DFT results

Formula, System, Theory, Remark, Result
amorphous oxide of In and Ga in the atomic ratio 1:1, "Ga atom (bonded to 4 O; to 5 O without the defect; 2.74 Å from the defect) at an O vacancy holding one H (charge -1; as H on metal; the missing O was bonded to 1 In and 3 Ga; nearest metals In at 1.5 Å, Ga at 1.7 Å, Ga at 2.1 Å, Ga at 2.7 Å and Ga at 3.0 Å)", LAK on r²SCAN geometries, "such values missed their lab check; a learned potential made the glass; metals trap two of the electrons, and in HSE06 such forms are almost never as stable as charge +1; includes a lasting rearrangement of the glass; the sign means little, as η is near 1", nuclear quadrupole coupling constant C_Q of ⁷¹Ga -16.5 MHz
amorphous-phase Ga₂O₃, "Ga atom (with a share of the trapped electrons; neighbours O at 1.88, 1.89 and 1.95 Å; nearest metal Ga at 2.41 Å; 2.83 Å from the defect) at interstitial H (charge -1; as a hydroxyl; nearest metals Ga at 2.4 Å, Ga at 2.6 Å, Ga at 2.8 Å, Ga at 2.8 Å and Ga at 2.9 Å)", r²SCAN, such values missed their lab check; a learned potential made the glass; metals trap two of the electrons, nuclear quadrupole coupling constant C_Q of ⁷¹Ga 22.1 MHz; quadrupole asymmetry parameter η 0.77
amorphous In-Ga oxide (In:Ga = 1:2), "Ga atom (neighbours O at 1.80, 1.85 and 1.90 Å; H at 1.66 Å; nearest metal Ga at 3.07 Å; 1.66 Å from the defect) at an O vacancy holding one H (charge +1; as H on metal; the missing O was bonded to 1 In and 2 Ga; nearest metals Ga at 1.7 Å, In at 2.2 Å, Ga at 2.4 Å, In at 3.2 Å and Ga at 3.6 Å)", LAK on r²SCAN geometries, such values missed their lab check; a learned potential made the glass, nuclear quadrupole coupling constant C_Q of ⁷¹Ga -18.5 MHz; quadrupole asymmetry parameter η 0.73
amorphous Ga-Zn oxide (Ga:Zn = 5:1), "Ga atom (bonded to 4 O; 3.14 Å from the defect) at an O vacancy (charge 0; the missing O was bonded to 3 Ga; nearest metals Ga at 1.5 Å, Ga at 1.7 Å, Ga at 2.4 Å, Ga at 3.1 Å and Ga at 3.4 Å)", HSE06 on r²SCAN geometries, such values missed their lab check; a learned potential made the glass, nuclear quadrupole coupling constant C_Q of ⁷¹Ga 17.8 MHz